First-principles data

Crystal & Space group & Case & Method & Energy gap E_g of the band structure used, at the HSE06+SOC level [eV] \\
\hline
MgBeSn2As4 & I-4 & - & r²SCAN's bands fitted to HSE06's (with spin-orbit coupling) & 1.20 \\
SnInTe3 & R-3, No. 148 & temperature: 900, bands: hse06, carriers: electrons, doping: 19 & r²SCAN's bands fitted to HSE06's (with spin-orbit coupling) & 0.66 \\
La2Sr2O5 & Cmce, No. 64 & - & r²SCAN's bands fitted to HSE06's (with spin-orbit coupling) & 4.91 \\
calcio-olivine (dicalcium silicate) & - & - & r²SCAN's bands fitted to HSE06's (with spin-orbit coupling) & 5.93 \\
ZnNa2S2 & Ibam, No. 72 & - & r²SCAN's bands fitted to HSE06's (with spin-orbit coupling) & 3.48 \\
CdCu2SiS4 & Pmn21, No. 31 & temperature: 300, bands: hse06, carriers: holes, doping: 19 & r²SCAN's bands fitted to HSE06's (with spin-orbit coupling) & 2.33 \\
InZn2LiS4 & I-42m, No. 121 & - & r²SCAN's bands fitted to HSE06's (with spin-orbit coupling) & 3.35 \\
ordered ZnSe0.2S0.8 & I-4m2, No. 119 & - & r²SCAN's bands fitted to HSE06's (with spin-orbit coupling) & 2.88 \\
MgGeP2 (magnesium germanium phosphide) & I-42d, No. 122 & temperature: 300, bands: hse06, carriers: holes, doping: 19 & r²SCAN's bands fitted to HSE06's (with spin-orbit coupling) & 2.11 \\